Calculated properties

* Ca2Sn3O8 [C2/m]: PBEsol energy of formation -2.24 eV/atom
* Mg3Sn3Se4Te2 [C2/m, #12]: SevenNet-0 (machine-learned potential) energy of formation -0.65 eV/atom
* Na2TaBiSe6 [R-3, #148]: LDA (remark: doubtful: it includes the strain energy of another functional's geometry) energy of formation -0.48 eV/atom
* TiZr2Cu [P4mm, #99]: HSE06 (remark: doubtful: it includes the strain energy of another functional's geometry) energy of formation -0.02 eV/atom
* V3Cr5 [P4/mmm, #123]: optB86b-vdW (remark: doubtful: it includes the strain energy of another functional's geometry) energy of formation -0.09 eV/atom
* InGaCdO4 [R3m, #160]: LDA (remark: doubtful: it includes the strain energy of another functional's geometry) energy of formation -1.71 eV/atom
* Hf2TaSe4Te2 [C2/m, #12]: r2SCAN+D3(BJ) energy of formation -1.11 eV/atom
* Ir3AgCu2 [P3m1]: PBEsol energy of formation 0.17 eV/atom
* HfRuRhIn [P-43m]: WC (remark: doubtful: it includes the strain energy of another functional's geometry) energy of formation -0.66 eV/atom
* HfTa3W4 [P4/mmm, #123]: TPSS (remark: doubtful: it includes the strain energy of another functional's geometry) energy of formation -0.02 eV/atom
* Ca2LaInCu2Se6 [Pm, #6]: r2SCAN energy of formation -1.38 eV/atom
* MnFeSi2 [P4/mmm, #123]: r2SCAN energy of formation -0.21 eV/atom
* Sr2Ti2As2OF2 [I4/mmm, #139]: SevenNet-0 (machine-learned potential) energy of formation -2.40 eV/atom
* LiCu4S4 [P-3m1, #164]: PBEsol energy of formation -0.43 eV/atom
* Zr4MoN5 [R-3m, #166]: PBEsol energy of formation -1.63 eV/atom
* Zn2TiSe4 [I-42m, #121]: LDA (remark: doubtful: it includes the strain energy of another functional's geometry) energy of formation -0.68 eV/atom